Computed values

Within DFT (r2SCAN), Rb2Co3Ga13 (space group Pmma) is found to have a ΔHf of -0.16 eV/atom.